{"formula": "interstitial hydrogen near the interfaces of SiO2 with the two polar faces of 4H-SiC (model 3)", "case": "3.1 Å past interface 1 into amorphous SiO2 on the 4H-SiC(0001) Si face, bonds to 1 O when charged +1, to 1 Si when charged -1", "xc": "HISS", "remark": "one site in one model; a metastable level in HSE06; its rebonding leaves an atom further out short of a bond; the defect moves or rebonds away from this site; the same calculation in HSE06 missed its lab check", "Et − Ev (0/-1), 4H-SiC [eV]": 2.19}
{"formula": "extra carbon atom in an interstitial position near the Al2O3/SiC(0001) boundary (4H polytype)", "case": "1.7 Å from the C-face 4H-SiC (000-1) interface (interface 2) into the amorphous Al2O3, (1 Al + 2 O) bonded at q = 0, (2 Al + 1 O) bonded at q = -4", "xc": "TASK", "remark": "one site in one model; includes a wider rearrangement of the stack; its rebonding leaves an atom further out short of a bond; involves a charge that breaks a bond of the interface's own; the defect moves or rebonds away from this site; not converged with the cell's size; the same calculation in HSE06 missed its lab check", "Et − Ev (0/-1), 4H-SiC [eV]": 0.35, "Et − Ev (-1/-2), 4H-SiC [eV]": 0.80}